Calculated properties

At the optB86b-vdW on r2SCAN geometries level, a Bi-on-Si substitution in TaSi2 (space group P6_222) (remark: not checked against measurements) shows a solution energy (against bulk Bi and bulk Si) of 3.28 eV.
At the r²SCAN level, an extra Ag atom in amorphous HfO2 (charge 0, mean over cells' lowest sites) (remark: not checked against measurements; a learned potential made the glass; an electronic state is unsure; the glass settled further in some cells) shows a solution energy (against bulk Ag) of 2.44 eV and a solution energy (against a free Ag atom) of -0.43 eV.
At the r²SCAN level, a Zn-on-Si substitution in TiSi2 (space group Cmcm) (the lowest of the inequivalent sites, rich limits set by the pure elements or spontaneous vacancies, ignoring other compounds) (remark: not checked against measurements) shows a solution energy (Ti-rich, Zn from bulk Zn) of -0.67 eV and a solution energy (Si-rich, Zn from bulk Zn) of 0.04 eV.
According to r2SCAN+rVV10 on rescaled r2SCAN geometries, S at a vacancy trap on the Ti sublattice of TiC (space group Fm-3m) (S next to 5 Ti and 6 C, host C displaced off the lattice sites, including the vacancy's formation, S taken from H2S with release of H2, removed Ti referred to the pure element) (remark: not checked against measurements) has a solution energy (without zero-point energy) of 6.02 eV and a solution energy (with zero-point energy from r2SCAN) of 5.96 eV.
According to r²SCAN, a Mg-on-Ti substitution in TiTaN2 (space group I4_1/amd) (an ordered alloy) (remark: not checked against measurements) has a solution energy (against bulk Mg and bulk Ti) of 0.62 eV.
According to optB86b-vdW on r2SCAN geometries, Nb on Ru's site in RuTi (space group Pm-3m) (remark: not checked against measurements) has a solution energy (against bulk Nb and bulk Ru) of 1.46 eV.
According to RPBE on r2SCAN geometries, a Bi-on-Ta substitution in TaN (space group P-62m) (the lowest of the inequivalent sites, rich limits set by the pure elements or spontaneous vacancies, ignoring other compounds) (remark: not checked against measurements; may not be converged with the cell's size) has a solution energy (Ta-rich, Bi from bulk Bi) of 5.08 eV and a solution energy (N-rich, Bi from bulk Bi) of 3.11 eV.
According to r2SCAN+rVV10 on rescaled r2SCAN geometries, S trapped at a vacancy of Ni in Ni3Si (space group Pm-3m) (S next to 11 Ni and 1 Si, one Si atom moved from its own site to a site of Ni, including the vacancy's formation, S taken from H2S with release of H2, removed Ni referred to the pure element) (remark: not checked against measurements) has a solution energy (without zero-point energy) of 2.26 eV and a solution energy (with zero-point energy from r2SCAN) of 2.16 eV.
According to PBEsol on r2SCAN geometries, Hf on Si's site in TiSi (space group Pnma) (rich limits set by the pure elements or spontaneous vacancies, ignoring other compounds) (remark: not checked against measurements) has a solution energy (Ti-rich, Hf from bulk Hf) of 2.12 eV and a solution energy (Si-rich, Hf from bulk Hf) of 3.83 eV.
At the PBEsol on rescaled r2SCAN geometries level, a F interstitial in Hf (space group P6_3/mmc) (most stable site, F next to 6 Hf, F taken from HF with release of H2) (remark: not checked against measurements) shows a solution energy (without zero-point energy) of -0.66 eV and a solution energy (with zero-point energy from r2SCAN) of -0.73 eV.
At the r2SCAN+rVV10 on rescaled r2SCAN geometries level, I at a vacancy trap on the Ti sublattice of TiAlN2 (space group I4_1/amd) (I next to 6 N and 3 Ti, one Al atom moved from its own site to a site of Ti, including the vacancy's formation, I taken from I2 gas, removed Ti referred to the pure element) (remark: not checked against measurements) shows a solution energy (without zero-point energy) of 12.47 eV and a solution energy (with zero-point energy from r2SCAN) of 12.50 eV.
At the RPBE on r2SCAN geometries level, an extra Cu atom in amorphous TaC (relaxed from the largest voids, mean over sites) (remark: not checked against measurements; a learned potential made the glass; an estimate, as the glass settled further at some sites; the glass settled further at some sites) shows a solution energy (against bulk Cu) of 0.05 eV.